Task: estimate the DFT (r2SCAN) result for F migration by the vacancy mechanism in rhombohedral LaAlO3 in R-3c (path: the lowest for long-range travel, on O's site, paired with a vacancy of O, charge +3) (remark: the pair may not be bound; an unconfirmed saddle; not checked against measurements).
Answer: migration barrier Em 0.72 eV

Task: estimate the PBEsol on r2SCAN geometries result for vacancy-mediated migration of Sb in cubic RuSi in Pm-3m (begun from Sb on an Ru site and an Ru vacancy, lowest pair configuration with Sb relocated to an Si site) (remark: not checked against measurements; an upper bound; activation energies built on it missed their lab check).
Answer: barrier to long-range 3D migration 3.31 eV and highest saddle-point energy for solute jumps, relative to the most stable solute–vacancy pair 1.06 eV

Task: estimate the RPBE on r2SCAN geometries result for vacancy-mediated migration of Zn in trigonal Ta2C in P-3m1 (replacing tantalum, with a tantalum-site vacancy as its partner) (remark: not checked against measurements; activation energies built on it missed their lab check).
Answer: in-plane migration barrier, (001) plane 3.54 eV, upper-bound activation energy for migration in three dimensions 5.43 eV and highest saddle-point energy for solute jumps, relative to the most stable solute–vacancy pair 1.51 eV

Task: estimate the RPBE result for diffusion of the pair of substitutional S and a vacancy on Al sites along the coincidence interface of Al-terminated θ-CuAl2(001) with TiN(001) (domain-matched at 1:4 surface unit cells, 0° twist, TiN carrying strains of 0.3% and 0.3%) (remark: the same calculation in r2SCAN missed its lab check; an idealized interface).
Answer: migration barrier Em, [010] direction 0.87 eV, migration barrier Em, [-100] direction 0.87 eV, minimum migration barrier over directions, relative to the bulk value 0.07 eV and migration barrier in the easiest direction minus the bulk's, plus the segregation energy -0.58 eV

Q: What does DFT (r2SCAN) give for vacancy-mediated migration of Sb in cubic ZrC in Fm-3m (replacing zirconium, with a zirconium-site vacancy as its partner) (remark: not checked against measurements; a lower path may be missing; activation energies built on it missed their lab check)?
A: The barrier to long-range 3D migration is 5.14 eV and the highest saddle-point energy for solute jumps, relative to the most stable solute–vacancy pair is 3.12 eV.

Task: estimate the RPBE on r2SCAN geometries result for Re migration by the vacancy mechanism in Zr in P63/mmc (on Zr's site, paired with a vacancy of Zr) (remark: not checked against measurements).
Answer: in-plane migration barrier, (001) plane 1.02 eV, upper-bound activation energy for migration in three dimensions 1.17 eV, highest saddle-point energy for solute jumps, relative to the most stable solute–vacancy pair 1.02 eV and binding energy of the solute–vacancy pair (positive values mean binding) 0.29 eV

Q: What does DFT (r2SCAN) give for Sb migration by the vacancy mechanism in RhAl in Pm-3m (on Al's site, paired with a vacancy of Al) (remark: not checked against measurements; an upper bound; activation energies built on it missed their lab check)?
A: The barrier to long-range 3D migration is 2.35 eV and the highest saddle-point energy for solute jumps, relative to the most stable solute–vacancy pair is 2.33 eV.

Q: What does DFT (r2SCAN) give for substitutional Ag–V_Ru pair diffusion along the Σ3 (111)[1-10] symmetric tilt grain boundary in CsCl-type RuAl (remark: not checked against measurements)?
A: The migration barrier Em, [1-10] direction is 3.30 eV, the migration barrier Em, [11-2] direction is 3.30 eV, the minimum migration barrier over directions, relative to the bulk value is 1.04 eV and the migration barrier in the easiest direction minus the bulk's, plus the segregation energy is -0.12 eV.

Q: What does DFT (r2SCAN) give for vacancy-mediated migration of Co in cubic IrAl in Pm-3m (replacing aluminum, with an aluminum-site vacancy as its partner) (remark: not checked against measurements; the ideal crystal is unstable in this method; activation energies built on it missed their lab check)?
A: The barrier to long-range 3D migration is 2.65 eV and the highest saddle-point energy for solute jumps, relative to the most stable solute–vacancy pair is 2.65 eV.

Q: What does RPBE on r2SCAN geometries give for vacancy-mediated migration of Y in hexagonal ZrB2 in P6/mmm (replacing zirconium, with a zirconium-site vacancy as its partner) (remark: not checked against measurements; activation energies built on it missed their lab check)?
A: The in-plane migration barrier, (001) plane is 5.80 eV, the upper-bound activation energy for migration in three dimensions is 8.36 eV and the highest saddle-point energy for solute jumps, relative to the most stable solute–vacancy pair is 4.65 eV.

Q: What does RPBE give for diffusion of Ni-site Ge via Ni vacancies in fcc Ni (path: the lowest for long-range travel)?
A: The migration barrier Em is 1.07 eV.

Q: What does PBEsol on r2SCAN geometries give for migration of the Ta interstitial in hexagonal MoP in P-6m2 (remark: not checked against measurements)?
A: The in-plane migration barrier, (001) plane is 1.30 eV, the upper-bound activation energy for migration in three dimensions is 1.75 eV, the transition-state solution energy of Ta, highest saddle, vs. elemental bulk Ta is 8.37 eV, the ΔE (true interstitial − most stable form, on a host atom's site) is 0.34 eV and the interstitial migration energy Em along a path that never takes a substitutional site is 0.96 eV.